Within DFT-LDA, a neutral In-on-Ag antisite (InAg) in Ag-In compound AgIn2 in Fm-3m, No. 225 (In-rich limit, 24-atom supercell) (remark: doubtful: it includes the strain energy of another functional's geometry) is found to have a ΔEf of 0.05 eV.
A (010)-oriented surface of manganese cobalt germanide (Mn6Co5Ge) in Cmmm, No. 65 (12.1 Å thick film) was studied in r²SCAN, where its magnetic moment per atom equals 2.41 μB/atom.
Within r²SCAN, the (110) surface of Zr2TiNi in P4mm (4.4 Å film) is found to have a WF of 3.86 eV.
Within r2SCAN+D3(BJ), a neutral S-on-Sn antisite (SSn) in 2H-SnS2 (S-rich limit, 27-atom supercell) is found to have a ΔEf of 1.63 eV.
Within r²SCAN, a slab model of the (110) surface of cerium carbide (CeC2) (t ≈ 10 Å, outermost Ce atoms replaced with Sr) is found to have a magnetic moment per atom of 0.14 μB/atom.
Within HSEsol, Mg2AuAg in Fm-3m is found to have a computed electronic band gap of 0.00 eV.
A neutral Mg-on-Ga antisite in MgPdGa in P-6m2 (36-atom cell, from the pure elements) was studied in GGA-PBEsol, where its ΔEf equals 0.36 eV.
Within HSE, Au on the Ag site (AuAg) (10-fold site) in silver telluride (Ag3Te2) in P2, No. 3 (1 out of 18) is found to have a D(E) averaged from about 0.4 eV below to about 0.4 eV above EF of 0.408 states/eV per atom.
Within GGA-PBEsol, the (11-20) surface of YNi2Cu in R-3m (4.0 Å film) is found to have a D(E) averaged from about 0.2 eV below to about 0.2 eV above EF of 0.753 states/eV per atom.
Within r²SCAN, a (110)-oriented surface of Y-Nb-Ru compound Y3NbRu4 in P4/mmm, No. 123 (11.6 Å thick film) is found to have a surface energy σ of 1.72 J/m^2.
Ta4SiSe8 in F-43m, No. 216 was studied in HSE (remark: doubtful: it includes the strain energy of another functional's geometry), where its formation energy per atom equals -0.75 eV/atom.
Within HSE, a neutral vacancy on the Hf sublattice (VHf) in hafnium zinc carbide (Hf2ZnC) in R-3m, No. 166 (periodic cell with 28 atoms) is found to have a D(E) averaged from about 0.4 eV below to about 0.4 eV above EF of 0.334 states/eV per atom.
Ti4C3Bi in P63/mmc was studied in PET-OMat-S (machine-learned potential), where its Voigt–Reuss–Hill shear modulus equals 71.27 GPa, its aggregate Young's modulus Y (VRH) equals 184.0 GPa, its elastic tensor component C11 equals 309.9 GPa, its elastic tensor component C12 equals 109.4 GPa, its elastic tensor component C13 equals 88.21 GPa and its elastic tensor component C33 equals 181.3 GPa.
mercury bismuth telluride (Hg5BiTe6) in P1, No. 1 (well-separated dopants) was studied in HSE (remark: doubtful: it includes the strain energy of another functional's geometry), where its pair interaction energy (negative = attractive) equals -1.045 eV.
The (110) surface of Pb4GeTe5 in I4 (14.2 Å film) was studied in HISS, where its ionization energy equals 4.96 eV.
Within MS-PBEl, zirconium nickel germanide (ZrNiGe) in Pnma, No. 62 is found to have a computed electronic band gap of 0.00 eV.
Within HSE, Zn substituting for Pd (next to 4 Ag and 8 Pd) in Pd3Ag in Cmmm (1 in 27) is found to have an energy of substitution of -1.55 eV.
ordered W0.5Mo0.5O3 in Pm, No. 6 was studied in r2SCAN+rVV10, where its formation energy per atom equals -2.19 eV/atom.
Na5AsO4Te in P4/nmm, No. 129 was studied in TASK, where its computed electronic band gap equals 4.94 eV.
Within HSE06+D3, a sheet of KSnFBr2 in P21/m (1 layer) is found to have a cleavage energy of 0.17 J/m^2.
Within EV93, In substituting for Hg in MgHgZn2S4 in I-42m (1 in 4) is found to have a computed maximum bandgap in the neighbourhood of the Fermi energy of 2.093 eV and a computed HOMO-LUMO gap of 0.000 eV.
Within GGA-PBEsol, a neutral Zr vacancy in Li2MnZrSe4 in P2/m (32-atom cell) (remark: not the ground state) is found to have a D(E) averaged from about 0.4 eV below to about 0.4 eV above EF of 0.269 states/eV per atom, a near-EF spin polarization of 73.62 %, a total spin moment ms of the cell of 16 μ_B and a largest single-site spin moment (m_max) of 3.713 μ_B.
B2 TiRu was studied in WC, where its D(E) averaged from about 0.4 eV below to about 0.4 eV above EF equals 0.289 states/eV per atom.
A neutral vacancy on the Ge sublattice (VGe) in Hf4AuGeN2 in P-6m2, No. 187 (32-atom cell, μi = μi(pure element)) was studied in GGA-PBEsol (remark: doubtful), where its ΔEf equals 2.35 eV.
Within GGA-PBEsol, BaBePH in P3m1, No. 156 is found to have an effective mass of electrons of 1.13 m_0.
A (10-10) film of Sr3PdSn3Bi2 (about 14 Å thick (on the ordered crystal's own axes), with Eu for the outermost Sr) was studied in GGA-PBEsol (remark: doubtful), where its D(E) averaged from about 0.2 eV below to about 0.2 eV above EF equals 1.151 states/eV per atom.
strontium palladium phosphide (SrPdP) in P213, No. 198 was studied in r²SCAN, where its lattice constant a equals 6.425 angstrom, its mass density equals 5.635 g/cc, its mean nearest-neighbor separation equals 2.599 angstrom and its minimum interatomic distance equals 2.345 angstrom.
Within r²SCAN, a slab model of the (0001) surface of Cr-Pd-Cu compound CrPd3Cu3 (film thickness ~11 Å, plane indexed on the ordered lattice, V replacing the outermost Cr atoms) is found to have a WF of 4.76 eV.
the Ca-Mg-Au compound Ca2MgAu in P4/mmm, No. 123 was studied in DFT-LDA, where its D(E) averaged from about 0.4 eV below to about 0.4 eV above EF equals 0.715 states/eV per atom.
Within vdW-DF3-opt2, zircon ScVO4 (110) (12.0 Å thick film) (remark: doubtful: it includes the strain energy of another functional's geometry) is found to have a surface energy σ of 0.94 J/m^2.
Within HSE, the (001) surface of SrSeO3 in P21/m (18.7 Å film) is found to have an electron affinity (EA) of 1.25 eV.
A neutral vacancy on the Se sublattice (VSe) (site 2 of 6) in HfZr3Se6Te2 in P3m1, No. 156 (periodic cell with 36 atoms) was studied in optB88-vdW, where its D(E) averaged from about 0.4 eV below to about 0.4 eV above EF equals 0.361 states/eV per atom.